First-principles data

compound, case, theory, remark, base-10 logarithm of the defect diffusivity in cm²/s at 100 °C in the +1 charge state, base-10 logarithm of the defect diffusivity in cm²/s at 200 °C in the +1 charge state, base-10 logarithm of the defect diffusivity in cm²/s at 300 °C in the +1 charge state, base-10 logarithm of the defect diffusivity in cm²/s at 400 °C in the +1 charge state
interstitial H in a non-crystalline In-Ga-Sn mixed oxide (In:Ga:Sn = 4:1:1 by moles of metal), "number of atoms: 155, sample index: 1", DD-PBE0 + transition-state theory with r2SCAN prefactors, "a learned potential made the glass; the activation energy is too high, to judge by measurements on In-Ga-Zn oxides", -18.4, -14.9, -12.6, -11.0